First-principles data

Compound  Space group  Functional  Density of states within about 0.4 eV of the Fermi level [states/eV per atom]
NbSe4  P4/mcc  GGA-PBEsol  0.276